DFT results

adsorbate-free Cu(111), surface Cu atom (bonded to 9 Cu, and to Cl of the adsorbate; level with the adsorbate-free surface's top heavy atom; one of 9 alike) beside reacted BiCl3 (split into Bi (on Cu) and 3 × Cl (on Cu)), surface coverage 1.14 nm⁻² by PBEsol ΔSCF on r²SCAN+rVV10 geometries (remark: its lab check passed, but had no case like this; other products may be lower) -> Cu 2p3/2 binding energy (referenced to the Fermi level, calibrated to one measured line) 932.64 eV, XPS chemical shift of Cu 2p3/2 from the substrate component -0.17 eV